{"formula": "Sc3AlSi2", "sg": "Immm", "case": "+2.25% shear strain between [100] and [010]", "xc": "r2SCAN meta-GGA", "remark": "without LO-TO splitting", "highest zone-center phonon [cm-1]": 382}
{"formula": "C54 RuAl2", "case": "-0.5% biaxial strain in the (100) plane", "xc": "r2SCAN meta-GGA", "remark": "without LO-TO splitting", "highest zone-center phonon [cm-1]": 481}
{"formula": "SiCl4", "sg": "I-42m", "case": "on the lattice of SiBr4", "xc": "DFT-LDA", "remark": "without LO-TO splitting", "highest zone-center phonon [cm-1]": 589}
{"formula": "CaSb2S4", "sg": "R-3m", "xc": "rev-vdW-DF2", "remark": "without LO-TO splitting", "highest zone-center phonon [cm-1]": 279}
{"formula": "Hf4PtPd", "sg": "P4/mmm", "xc": "DFT (PBEsol)", "remark": "without LO-TO splitting", "highest zone-center phonon [cm-1]": 175}
{"formula": "AgAuCuNbTe4", "sg": "P222", "xc": "r2SCAN meta-GGA", "remark": "without LO-TO splitting", "highest zone-center phonon [cm-1]": 244}
{"formula": "Be2ZnCdTe4", "sg": "Pm", "xc": "MACE-MPA-0 (machine-learned potential)", "remark": "without LO-TO splitting", "highest zone-center phonon [cm-1]": 485}
{"formula": "Ti2CuAg3", "sg": "P-6m2", "xc": "SevenNet-l3i5 (machine-learned potential)", "remark": "without LO-TO splitting", "highest zone-center phonon [cm-1]": 206}
{"formula": "Mg4Mn4Si3Ge", "sg": "I4mm", "case": "+1% uniaxial strain along [110]", "xc": "PET-OMat-S (machine-learned potential)", "remark": "not the ground state; without LO-TO splitting", "highest zone-center phonon [cm-1]": 358}
{"formula": "NiAl", "sg": "P2_13", "xc": "HSE06 hybrid DFT", "remark": "without LO-TO splitting", "highest zone-center phonon [cm-1]": 389}
{"formula": "NaCl-type BaTe", "xc": "r2SCAN meta-GGA", "remark": "without LO-TO splitting", "highest zone-center phonon [cm-1]": 94}
{"formula": "MgTiRhAl", "sg": "F-43m", "xc": "DFT (PBEsol)", "remark": "without LO-TO splitting", "highest zone-center phonon [cm-1]": 367}